Calculated properties

Crystal	Symmetry	Method	Result
triclinic Zr<sub>2</sub>CuNaF<sub>11</sub>	P-1	r²SCAN+U	E<sub>VBM</sub> − E<sub>VBM</sub>(opposite spin) 0.59 eV; width of the fully spin-polarized energy window above the CBM 2.55 eV
trigonal Nb<sub>4</sub>Eu<sub>5</sub>O<sub>15</sub>	P-3m1	DFT (r2SCAN)	nearest-neighbour Nb–O distance 1.87 Å; nearest-neighbour Eu–O distance 2.48 Å
triclinic C<sub>17</sub>H<sub>9</sub>Cl<sub>2</sub>NO<sub>3</sub>Zn	P-1	r²SCAN+rVV10	formation enthalpy -0.25 eV atom⁻¹
tetragonal AlGa<sub>6</sub>Y	P4/mmm	DFT (r2SCAN)	unscreened Drude plasma energy 6.54 eV; minimum principal-axis bare plasma energy ħω_p,min 6.35 eV; lowest plasmon energy 14.09 eV; −ε′/ε″ (633 nm) 1.1; opaque-surface solar absorptance α<sub>sol</sub> 19 %; visible light transmittance of a 10 nm film 9 %
SrBiO(BO3)	C2/m	DFT (r2SCAN)	energy separation between the two highest valence bands 0.07 eV
Rb2In2(Te4O10)(TeO3)2	P-1	DFT (r2SCAN)	n(Te 5s) per atom summed over filled states 1.3; Te 5s-band center vs. VBM (occupied states) -7.99 eV; n(Te 5p) per atom summed over filled states 1.9; Te 5p-band center vs. VBM (occupied states) -3.98 eV; n(O 2p) per atom summed over filled states 5.0; O 2p-band center vs. VBM (occupied states) -2.33 eV
rhombohedral TaZr<sub>3</sub>N<sub>4</sub>	R-3m	DFT (r2SCAN)	Zr 4d PDOS at E<sub>F</sub> (states/eV/Zr atom) 0.51; Ta 5d PDOS at E<sub>F</sub> (states/eV/Ta atom) 0.60; N 2p PDOS at E<sub>F</sub> (states/eV/N atom) 0.12
monoclinic Pt<sub>5</sub>NiSe<sub>12</sub>	C2/m	hybrid DFT (HSE06)	calculated E<sub>g</sub> 0.13 eV
monoclinic ZrTh<sub>2</sub>Ca<sub>3</sub>N<sub>6</sub>	C2/m	DFT (r2SCAN)	m<sub>e</sub>* 0.43 m0
rhombohedral Ga<sub>3</sub>LiCs<sub>2</sub>F<sub>12</sub>	R-3m	DFT (r2SCAN)	absolute value of the nuclear quadrupole coupling constant of lithium 0.0068 MHz; highest nuclear quadrupole resonance frequency of lithium 0.0034 MHz; electric field gradient (EFG) V<sub>zz</sub> at gallium nuclei -9.32 ×10²¹ V/m²; (V<sub>xx</sub> − V<sub>yy</sub>)/V<sub>zz</sub> at the Ga site 0.03; absolute value of the nuclear quadrupole coupling constant of gallium 38.6 MHz; highest nuclear quadrupole resonance frequency of gallium 19.3 MHz
La6Ni2N	P21/c	DFT (r2SCAN)	electric field gradient (EFG) V<sub>zz</sub> at nickel nuclei 7.28 ×10²¹ V/m²; (V<sub>xx</sub> − V<sub>yy</sub>)/V<sub>zz</sub> at the Ni site 0.34; absolute value of the nuclear quadrupole coupling constant of nickel 28.5 MHz; highest nuclear quadrupole resonance frequency of nickel 14.5 MHz; electric field gradient (EFG) V<sub>zz</sub> at nitrogen nuclei -0.75 ×10²¹ V/m²; (V<sub>xx</sub> − V<sub>yy</sub>)/V<sub>zz</sub> at the N site 0.48
cubic Mg<sub>23</sub>Y<sub>6</sub>	Fm-3m	DFT (r2SCAN)	R(450 nm) 69 %; R(550 nm) 69 %; R(633 nm) 63 %; R(650 nm) 63 %
monoclinic CuCa<sub>2</sub>TeO<sub>6</sub>	P2<sub>1</sub>/c	r²SCAN+U	Cu-projected spin moment magnitude from a calculation with spin-orbit coupling 0.73 Bohr magnetons
cubic Bi<sub>4</sub>Au<sub>3</sub>Ce<sub>3</sub>	I-43d	r²SCAN+rVV10	n-type DOS effective mass 1.0 m0; 300 K effective density of conduction-band states N<sub>C</sub> 2.5e+19 cm⁻³; energy offset of the next same-spin conduction band 0.00 eV; effective mass of holes 4.7 m0; valence-band density-of-states effective mass 8.3 m0; effective DOS N<sub>v</sub> (T = 300 K) 6.1e+20 cm⁻³
LaMg2GaSi	I4mm	DFT (r2SCAN)	Re ε<sub>r</sub> at 633 nm wavelength 1.0; dielectric loss factor ε″ at 633 nm wavelength 19
orthorhombic ordered RhSn<sub>0.5</sub>Ge<sub>0.5</sub>	Pmmn	DFT (r2SCAN)	ρλ product along the least favorable axis 21.4 ×10⁻¹⁶ Ω m²
monoclinic IrCo<sub>4</sub>S<sub>8</sub>	C2/m	DFT (r2SCAN)	net magnetization 0.00 μB/atom
tetragonal ZrCrF<sub>6</sub>	I4/mmm	r²SCAN+U	in-plane (ab) electron effective mass 6.4 m0
orthorhombic AuZnCuO<sub>4</sub>	Imma	DFT (r2SCAN)	effective mass of holes in the b direction 1.2 m0; a-axis hole effective mass 12 m0
monoclinic Rb<sub>6</sub>H<sub>5</sub>I	C2/m	r²SCAN+rVV10	volume 30.9 Å³ per atom
tetragonal AmIF	P4/nmm	r²SCAN+rVV10	net magnetization 0.00 μB/atom
monoclinic CrSbBr<sub>6</sub>	C2	r²SCAN+U+rVV10	m<sub>e</sub>* 7.80 m0
Ca3SbAs	Cmce	r²SCAN+rVV10	electric field gradient (EFG) V<sub>zz</sub> at antimony nuclei -6.76 ×10²¹ V/m²; (V<sub>xx</sub> − V<sub>yy</sub>)/V<sub>zz</sub> at the Sb site 0.68; absolute value of the nuclear quadrupole coupling constant of antimony 88.8 MHz; highest nuclear quadrupole resonance frequency of antimony 24.8 MHz; electric field gradient (EFG) V<sub>zz</sub> at arsenic nuclei 5.54 ×10²¹ V/m²; (V<sub>xx</sub> − V<sub>yy</sub>)/V<sub>zz</sub> at the As site 0.58
rhombohedral ZnHf<sub>2</sub>N	R-3m	DFT (r2SCAN)	Hf 5d PDOS at E<sub>F</sub> (states/eV/Hf atom) 0.48; Zn 3d PDOS at E<sub>F</sub> (states/eV/Zn atom) 0.013; N 2p PDOS at E<sub>F</sub> (states/eV/N atom) 0.091
tetragonal HfMn<sub>2</sub>Ge<sub>4</sub>O<sub>12</sub>	P4/nbm	r²SCAN+U	n-type DOS effective mass 0.39 m0; 300 K effective density of conduction-band states N<sub>C</sub> 6e+18 cm⁻³; energy offset of the next same-spin conduction band 1.06 eV; effective mass of holes 14 m0; valence-band density-of-states effective mass 10 m0; effective DOS N<sub>v</sub> (T = 300 K) 8.1e+20 cm⁻³
tetragonal FeCuTlSe<sub>2</sub>	I-4m2	DFT (r2SCAN)	volume 22.2 Å³ per atom
Rb4AgAuAs2	C2/m	r²SCAN+rVV10	volume 31.8 Å³ per atom
orthorhombic Cu<sub>5</sub>PtLa<sub>2</sub>	Cmcm	DFT (r2SCAN)	intraband plasma frequency 3.45 eV; Fermi velocity v<sub>F</sub> (rms) 4.09 ×10⁵ m/s; ρλ 18.1 ×10⁻¹⁶ Ω m²; lowest Drude plasma frequency 2.34 eV; largest principal plasma frequency 3.95 eV; ρ<sub>0λ</sub> along the best axis 14.5 ×10⁻¹⁶ Ω m²
tetragonal Sn<sub>2</sub>Sc<sub>2</sub>BaO	P4/mmm	DFT (r2SCAN)	unscreened Drude plasma energy 2.75 eV; minimum principal-axis bare plasma energy ħω_p,min 2.10 eV; lowest plasmon energy 10.01 eV; opaque-surface solar absorptance α<sub>sol</sub> 58 %; visible light transmittance of a 10 nm film 34 %; width of the hyperbolic frequency range 0.00 eV
monoclinic ordered Sc<sub>3</sub>SiSe<sub>1.5</sub>S<sub>0.5</sub>	C2/m	DFT (r2SCAN)	N(E<sub>F</sub>) 0.33 per eV per atom
hexagonal AlSrGe	P-6m2	DFT (r2SCAN)	absolute value of the nuclear quadrupole coupling constant of aluminum 0.492 MHz; highest nuclear quadrupole resonance frequency of aluminum 0.148 MHz; electric field gradient (EFG) V<sub>zz</sub> at germanium nuclei -0.67 ×10²¹ V/m²; (V<sub>xx</sub> − V<sub>yy</sub>)/V<sub>zz</sub> at the Ge site 0.00; absolute value of the nuclear quadrupole coupling constant of germanium 3.16 MHz; highest nuclear quadrupole resonance frequency of germanium 0.527 MHz
C3H5N5O	P21/c	r²SCAN+rVV10	elastic stiffness constant C<sub>11</sub> 41.6 GPa; elastic stiffness constant C<sub>12</sub> 16.1 GPa; elastic stiffness constant C<sub>13</sub> 16.9 GPa; elastic stiffness constant C<sub>22</sub> 89.9 GPa; elastic stiffness constant C<sub>23</sub> 13.7 GPa; elastic stiffness constant C<sub>33</sub> 24.1 GPa